HSE06+BSE run on InGaS3 (space group #36) finished: n(589 nm) with excitonic effects = 2.713
G0W0+BSE run on Ba2ZrSnO6 (space group P4/mmm) finished: n(589 nm) with excitonic effects = 2.180
HSE06+BSE run on tetragonal LiYO2 finished: n(589 nm) with excitonic effects = 1.976
HSE06+BSE run on LuGaO3 (space group #221) finished: n(589 nm) with excitonic effects = 2.261
G0W0+BSE run on K2TeBrCl5 (space group #107), +2.4% uniaxial deformation along [100] finished: n(589 nm) with excitonic effects = 1.986
HSE06+BSE run on spinel CdGa2O4, pressurized to 4 GPa finished: n(589 nm) with excitonic effects = 2.092
HSE06+BSE run on cotunnite HfO2 (space group Pnma), +1.5% biaxial strain in the (001) plane finished: n(589 nm) with excitonic effects = 2.351; vs experiment: unstrained HfO2 (phase not stated): refractive index = 1.95 (infrared)
HSE06+BSE run on MgZnS2 (space group Pmc21), -1.2% uniaxial strain along [010] finished: n(589 nm) with excitonic effects = 2.403
HSE06+BSE run on SrLu2HfO6 (space group #148) finished: n(589 nm) with excitonic effects = 2.025
G0W0+BSE run on ScBN2 (space group #156) finished: n(589 nm) with excitonic effects = 2.957
HSE06+BSE run on MgGeO3 (space group #146), -3.6% isotropic strain within the (0001) plane finished: n(589 nm) with excitonic effects = 1.929; vs experiment: unstrained MgGeO3 (phase not stated): refractive index = 1.755 (at 589 nm, middle principal value)
G0W0+BSE run on HgI (space group #139), -1% isotropic strain within the (001) plane finished: n(589 nm) with excitonic effects = 3.220
G0W0+BSE run on C20H20S2 (space group #2), pressurized to 2 GPa finished: n(589 nm) with excitonic effects = 1.934
G0W0+BSE run on GeO2 (space group #12) finished: n(589 nm) with excitonic effects = 1.911; vs experiment: GeO2 (amorphous): refractive index = 1.61 (at 587.1 nm)
HSE06+BSE run on baddeleyite-type TaNO finished: n(589 nm) with excitonic effects = 2.941
HSE06+BSE run on InHCl2 (space group P21/m) finished: n(589 nm) with excitonic effects = 2.354